Calculated properties

Q: What does DFT (PBEsol) give for a silver-on-gold substitution (Ag_Au) (next to 8 Au and 6 Mg) in Mg2Au4Sn in C2/m (1 in 24) (remark: doubtful)?
A: The average DOS within approximately ±0.4 eV of the Fermi level is 0.306 states/eV per atom.